{"compound": "cubic cobalt(II,III) oxide", "space_group": "No. 227", "method": "PBE", "remark": "not the ground state", "cell parameter a [Å]": 8.101, "volumetric mass density [g/cm^3]": 6.018, "⟨dNN⟩ [Å]": 1.928, "lab value": "a = 8.09 Å (H1_1 (spinel type), diffraction), density = 6.07 g/cm³ (spinel)"}
{"compound": "LaBiAl2O6", "space_group": "Imm2", "method": "MACE-MPA-0 (machine-learned potential)", "remark": "without LO-TO splitting", "top zone-centre optical mode [cm^-1]": 701}
{"compound": "monoclinic RuPdSi2", "space_group": "No. 4", "method": "r2SCAN", "average volume per atom [Å³/atom]": 13.3}
{"compound": "orthorhombic PVO4", "space_group": "No. 65", "method": "PBEsol", "remark": "not the ground state", "heat of formation [eV/atom]": -2.10}
{"compound": "trigonal AuScSe2", "space_group": "No. 156", "system": "at the lattice parameters of AuInSe2", "method": "PBEsol", "⟨dNN⟩ [Å]": 2.583, "average nearest-neighbor distance at the 4-coordinate Sc site [Å]": 2.631}
{"compound": "B2 AgGd", "method": "LDA", "mean Fermi speed [10⁵ m/s]": 3.530, "largest local spin magnetic moment μ_spin [Bohr magnetons]": 6.777}
{"compound": "trigonal TaW3CN3", "space_group": "No. 156", "method": "WC", "remark": "doubtful: it includes the strain energy of another functional's geometry", "heat of formation [eV/atom]": -0.48}
{"compound": "tetragonal ScAlN2", "space_group": "No. 122", "method": "r2SCAN", "volumetric mass density [g/cm^3]": 3.370, "⟨dNN⟩ [Å]": 1.958, "cell parameter a [Å]": 4.668, "c-axis lattice parameter [Å]": 9.039, "shortest Al nearest-neighbor distance [Å]": 1.913}
{"compound": "monoclinic W4FeNiB4", "space_group": "No. 12", "system": "biaxial ε∥ = -1.5%, (100) plane", "method": "MACE-MPA-0 (machine-learned potential)", "average volume per atom [Å³/atom]": 10.3}
{"compound": "orthorhombic Au4In3Sn", "space_group": "No. 25", "system": "uniaxially strained by -2.4% along [001]", "method": "PBE", "longest Au bond length in the first coordination shell [Å]": 3.125, "mean transverse normal strain [%]": 1.068}
{"compound": "hexagonal SnGe", "space_group": "No. 186", "method": "SCAN", "min. optical phonon freq. at Γ (imag. as negative) [cm^-1]": 41.81}
{"compound": "orthorhombic Pd5AgSn2", "space_group": "No. 38", "system": "pressure: 5 GPa", "method": "PBE", "D(E) averaged from about 0.2 eV below to about 0.2 eV above EF [states/eV per atom]": 0.360}